Simulation summary

At the transition-state theory on rev-vdW-DF2//r²SCAN+rVV10 level, the reaction Ru(tmm)(CO)3 → C7H5O3Ru* + H* (by C-H scission; Ru(tmm)(CO)3 = tricarbonyl(trimethylenemethane)ruthenium) at a full inhibitor layer of pivalic acid (bound by tBuCOOH → C5H9O2* + ½ H2; 3.8 per nm²), less one molecule per cell, on clean Ru(0001) surface (cell footprint 1.57 nm², gas pressure set to 10 Pa) (remark: not checked against measurements; assumes that the H is carried off; from a constrained structure, not a true saddle; the inhibitors move aside, over an unknown barrier; the top may be a constrained point on the way into the layer; with estimated vibrations) shows a log10(net TOF / s⁻¹) at 150 °C, without competing reactions of -5.1, a log10(net TOF / s⁻¹) at 250 °C, without competing reactions of -4.4 and a log10(net TOF / s⁻¹) at 350 °C, without competing reactions of -3.9. According to transition-state theory on r²SCAN+rVV10, the reaction OH* + BuSH → SBu* + H2O (BuSH = butanethiol) on amorphous HfO2 film surface with an areal OH density of 6.7/nm² (cell footprint 1.19 nm², gas pressure set to 10 Pa) (remark: this method missed its lab check on sticking probabilities; a lower path may exist; one patch of a glass that a learned potential made; the product can fall back, so it assumes a further step that takes 1 s; with estimated vibrations) has a log10(net TOF / s⁻¹) at 150 °C, without competing reactions of -7.4, a log10(net TOF / s⁻¹) at 250 °C, without competing reactions of -6.3, a log10(net TOF / s⁻¹) at 350 °C, without competing reactions of -4.9 and a log10(net TOF / s⁻¹) at 450 °C, without competing reactions of -3.8. At the transition-state theory on optB88-vdW//r²SCAN+rVV10 level, the reaction O-H* + Mo(NtBu)2(NMe2)2 → O-Mo(NtBu)2(NMe2)* + HNMe2 (Mo(NtBu)2(NMe2)2 = bis(tert-butylimido)bis(dimethylamido)molybdenum) at a full inhibitor layer of bis(dimethylamino)dimethylsilane (bound by SiMe2(NMe2)2 + H* → SiC4H12N* + C2H7N; 1.8 per nm²) on amorphous Al2O3 film surface with an areal OH density of 7.2/nm² (cell footprint 1.11 nm², gas pressure set to 10 Pa) (remark: not checked against measurements; an unconfirmed saddle; crowded by its periodic images; one patch of a glass that a learned potential made; the separated products may be too high; the slab has a lower form; with estimated vibrations) shows a log10(net TOF / s⁻¹) at 150 °C, without competing reactions of -9.8, a log10(net TOF / s⁻¹) at 250 °C, without competing reactions of -9.2 and a log10(net TOF / s⁻¹) at 350 °C, without competing reactions of -8.7. At the transition-state theory on optB88-vdW//r²SCAN+rVV10 level, the reaction Ta(NMe2)5 → TaC8H23N4* + C2H6N* + H* (in which further bonds part too; Ta(NMe2)5 = pentakis(dimethylamido)tantalum) on clean Mo(110) surface (cell footprint 1.12 nm², gas pressure set to 10 Pa) (remark: r2SCAN+rVV10 missed its lab check on sticking probabilities; a lower path may exist; other bonds change too; the adsorbed molecule has a nearly broken bond) shows a log10(net TOF / s⁻¹) at 150 °C, without competing reactions of 4.1, a log10(net TOF / s⁻¹) at 250 °C, without competing reactions of 4.1, a log10(net TOF / s⁻¹) at 350 °C, without competing reactions of 4.0 and a log10(net TOF / s⁻¹) at 450 °C, without competing reactions of 4.0. At the transition-state theory on ωB97M-V//r²SCAN+rVV10 level, the reaction AsH3 → AsH2* + H* (opening one of the surface's Si-O bonds) on a-SiO2 in the dried state (surface concentration of free OH: 1.4/nm²) with Si sites that are strained and exposed (cell footprint 1.45 nm², gas pressure set to 10 Pa) (remark: r2SCAN+rVV10 missed its lab check on sticking probabilities; one patch of a glass that a learned potential made; the product can fall back, so it assumes a further step that takes 1 s; the slab has a lower form; with estimated vibrations) shows a log10(net TOF / s⁻¹) at 150 °C, without competing reactions of -11.8, a log10(net TOF / s⁻¹) at 250 °C, without competing reactions of -9.4, a log10(net TOF / s⁻¹) at 350 °C, without competing reactions of -7.8 and a log10(net TOF / s⁻¹) at 450 °C, without competing reactions of -7.3. At the transition-state theory on rev-vdW-DF2//r²SCAN+rVV10 level, the reaction BuCCH → C6H9* + H* (by C-H scission, with the H going to the surface's N; BuCCH = 1-hexyne) on clean TiN(100) surface (cell footprint 1.16 nm², gas pressure set to 10 Pa) (remark: this method missed its lab check on sticking probabilities; the product can fall back, so it assumes a further step that takes 1 s; with estimated vibrations) shows a log10(net TOF / s⁻¹) at 150 °C, without competing reactions of -12.8, a log10(net TOF / s⁻¹) at 250 °C, without competing reactions of -13.0, a log10(net TOF / s⁻¹) at 350 °C, without competing reactions of -13.1 and a log10(net TOF / s⁻¹) at 450 °C, without competing reactions of -13.1. At the transition-state theory on rev-vdW-DF2//r²SCAN+rVV10 level, the reaction SiH2(NEt2)2 → SiH(NEt2)2* + H* (SiH2(NEt2)2 = bis(diethylamino)silane) at a full inhibitor layer of butanethiol (bound by BuSH → C4H9* + S* + ½ H2; 2.7 per nm²) on clean W(110) surface (cell footprint 1.48 nm², gas pressure set to 10 Pa) (remark: not checked against measurements; assumes that the H is carried off; from a constrained structure, not a true saddle; the inhibitors move aside, over an unknown barrier; the top may be a constrained point on the way into the layer; with estimated vibrations) shows a log10(net TOF / s⁻¹) at 150 °C, without competing reactions of -9.2, a log10(net TOF / s⁻¹) at 250 °C, without competing reactions of -8.0 and a log10(net TOF / s⁻¹) at 350 °C, without competing reactions of -7.1. According to transition-state theory on HSE06-D3(BJ)//r²SCAN+rVV10, the reaction N-H* + HfCl4 → N-HfCl3* + HCl on β-Si3N4(0001) with 6.0 Si-H and 6.0 NH per nm² (1.50 nm² cell, gas at 10 Pa) (remark: r2SCAN+rVV10 missed its lab check on sticking probabilities; a lower path may exist; with estimated vibrations) has a log10(net TOF / s⁻¹) at 150 °C, without competing reactions of -16.9, a log10(net TOF / s⁻¹) at 250 °C, without competing reactions of -13.9, a log10(net TOF / s⁻¹) at 350 °C, without competing reactions of -11.8 and a log10(net TOF / s⁻¹) at 450 °C, without competing reactions of -10.3. At the transition-state theory on ωB97M-V//r²SCAN+rVV10 level, the reaction Hf(NMe2)4 → Hf(NMe2)3* + NMe2* (Hf(NMe2)4 = tetrakis(dimethylamido)hafnium) on amorphous Ta2O5 with 4.7 OH per nm² (1.27 nm² cell, gas at 10 Pa) (remark: r2SCAN+rVV10 missed its lab check on sticking probabilities; crowded by its periodic images; one patch of a glass that a learned potential made; the product can fall back, so it assumes a further step that takes 1 s; the slab has a lower form; with estimated vibrations) shows a log10(net TOF / s⁻¹) at 150 °C, without competing reactions of -5.1, a log10(net TOF / s⁻¹) at 250 °C, without competing reactions of -4.3, a log10(net TOF / s⁻¹) at 350 °C, without competing reactions of -5.1 and a log10(net TOF / s⁻¹) at 450 °C, without competing reactions of -7.2. At the transition-state theory on optB88-vdW//r²SCAN+rVV10 level, the reaction IMe → C5H7N2* + H* (by C-H scission; IMe = 1,3-dimethylimidazol-2-ylidene) on clean Cu(111) surface (cell footprint 0.88 nm², gas pressure set to 10 Pa) (remark: r2SCAN+rVV10 missed its lab check on sticking probabilities; assumes that the H is carried off) shows a log10(net TOF / s⁻¹) at 150 °C, without competing reactions of -0.9, a log10(net TOF / s⁻¹) at 250 °C, without competing reactions of 1.6, a log10(net TOF / s⁻¹) at 350 °C, without competing reactions of 2.1 and a log10(net TOF / s⁻¹) at 450 °C, without competing reactions of 1.8. At the transition-state theory on rev-vdW-DF2//r²SCAN+rVV10 level, the reaction Ru(tmm)(CO)3 → Ru(CO)3* + tmm* (Ru(tmm)(CO)3 = tricarbonyl(trimethylenemethane)ruthenium) at a full inhibitor layer of aniline (bound by aniline → C6H6N* + H*; 4.5 per nm²) on clean (001) surface of C54-type TiSi2 (cell footprint 1.57 nm², gas pressure set to 10 Pa) (remark: not checked against measurements; from a constrained structure, not a true saddle; the final products' energy is unknown; the inhibitors move aside, over an unknown barrier; the slab has a lower form; with estimated vibrations) shows a log10(net TOF / s⁻¹) at 150 °C, without competing reactions of -46.1, a log10(net TOF / s⁻¹) at 250 °C, without competing reactions of -37.8 and a log10(net TOF / s⁻¹) at 350 °C, without competing reactions of -32.0. At the transition-state theory on HSE06-D3(BJ)//r²SCAN+rVV10 level, the reaction Si-H* + AsH3 → Si-AsH2* + H2 on Si(100)-(2×1), with one H on each dimer atom (1.18 nm² cell, gas at 10 Pa) (remark: r2SCAN+rVV10 missed its lab check on sticking probabilities; with estimated vibrations) shows a log10(net TOF / s⁻¹) at 150 °C, without competing reactions of -19.2, a log10(net TOF / s⁻¹) at 250 °C, without competing reactions of -15.2, a log10(net TOF / s⁻¹) at 350 °C, without competing reactions of -12.5 and a log10(net TOF / s⁻¹) at 450 °C, without competing reactions of -10.5. According to transition-state theory on HSE06-D3(BJ)//r²SCAN+rVV10, the reaction [C4H10O3P]H* + MoCl5 → [C4H10O3P]MoCl4* + HCl at a full inhibitor layer of butylphosphonic acid (bound by BuPO3H2 + OH* → PC4H10O3* + H2O; 4.5 per nm²), less one molecule per cell, on hydroxylated monoclinic ZrO2 (-111) surface with a bridging OH density of 4.5 nm⁻² (cell footprint 1.33 nm², gas pressure set to 10 Pa) (remark: not checked against measurements; a chelated product may be lower; an unconfirmed saddle; the reference layer relaxed to a lower form; the separated products may be too high; with estimated vibrations) has a log10(net TOF / s⁻¹) at 250 °C, without competing reactions of -2.3, a log10(net TOF / s⁻¹) at 400 °C, without competing reactions of -2.0 and a log10(net TOF / s⁻¹) at 550 °C, without competing reactions of -1.7.